| formula | functional | remark | result |
|---|---|---|---|
| Pnma Ni2Si(100) on R-3m Ba2PCl(10-14) | r2SCAN+rVV10 with HSE06 band edges | this method failed a lab check: a barrier's change between two metals on one substrate | Schottky barrier height for electrons 0.56 eV; Schottky barrier height for holes 1.25 eV |
| RhSn on 3C-SiC(110) | r2SCAN with HSE06 band edges | this method failed its lab check | Schottky barrier height for electrons 0.96 eV; Schottky barrier height for holes 1.26 eV |
| Ti (0001) (P6_3/mmc)/CdZnTe2 (100) (P-4m2) [zincblende (110)] interface | r2SCAN+rVV10 with HSE06 band edges | this method failed a lab check: a barrier's change between two metals on one substrate | Schottky barrier height for electrons 0.83 eV; Schottky barrier height for holes 0.70 eV |
| Ba0.5Zr0.5O1.29N0.14/4H-SiC stack | r2SCAN with hybrid band edges | a learned potential made the glass; this method failed a lab check: barrier for electrons | conduction band offset (Ba0.5Zr0.5O1.29N0.14 relative to 4H-SiC) 0.307 eV |
| ScCu2Ga contact to α-Ga2O3 (0001) | r2SCAN with HSE06 band edges | this method failed its lab check | Schottky barrier height for electrons 0.02 eV; Schottky barrier height for holes 4.60 eV |
| TiN(001) on SrF2(111) (fluorite structure) | r2SCAN+rVV10 with HSE06 band edges | - | Schottky barrier height for electrons 1.85 eV |
| AuSn4 (001) (Ccce)/Rb2Se (111) (Fm-3m) interface | r2SCAN+rVV10 with HSE06 band edges | this method failed a lab check: a barrier's change between two metals on one substrate | Schottky barrier height for electrons 1.02 eV; Schottky barrier height for holes 1.61 eV |
| ScAl3 (111) (Pm-3m)/ZnO (11-20) (P6_3mc) interface | r2SCAN+rVV10 with HSE06 band edges | this method failed a lab check: a barrier's change between two metals on one substrate | Schottky barrier height for electrons -0.09 eV; Schottky barrier height for holes 2.61 eV |
| NbNi3 contact to InAs (001) | r2SCAN with HSE06 band edges | this method failed its lab check | Schottky barrier height for electrons -0.26 eV; Schottky barrier height for holes 0.51 eV |
| TiS2 contact to monolayer TiS3 | r2SCAN+rVV10 with HSE06 band edges | this method failed a lab check: a barrier's change between two contacts, against spectra | Schottky barrier height for electrons 0.888 eV; Schottky barrier height for holes 0.227 eV |
| SrSi on Si(001), with segregated Te | r2SCAN with HSE06 band edges | this method failed its lab check | Schottky barrier height for electrons 0.22 eV; Schottky barrier height for holes 0.89 eV |
| NiAl (110) (Pm-3m)/CaMoO4 (112) (I4_1/a) interface | r2SCAN+rVV10 with HSE06 band edges | this method failed a lab check: a barrier's change between two metals on one substrate | Schottky barrier height for electrons 0.39 eV; Schottky barrier height for holes 4.43 eV |